| Compound | Symmetry | Case | Theory | Remark | log10 of the oxygen solubility (atoms per host atom) at 100 °C | log10 of the oxygen solubility (atoms per host atom) at 400 °C | log10 of the oxygen solubility (atoms per host atom) at 800 °C |
|---|---|---|---|---|---|---|---|
| vanadium carbide | Fm-3m, no. 225 | O(i), O on the C site with the host atom pushed off it, p(H2O) = p(H2) = 1 bar, assuming no compound formation | r2SCAN+rVV10 on rescaled r2SCAN geometries | not checked against measurements; run without spin, though r2SCAN would give the crystal moments | -34.7 | -19.8 | -12.7 |
| TiTaN2 | I41/amd | interstitial O, under 1 bar of O2, if no compound forms | r2SCAN+rVV10 on rescaled r2SCAN geometries | not checked against measurements; the real crystal is probably full of vacancies, unlike this ideal one | -15.0 | -10.6 | -8.5 |